According to DFT (r2SCAN), Ga₅W₂ in P4/mbm has a formation energy of 0.04 eV/atom.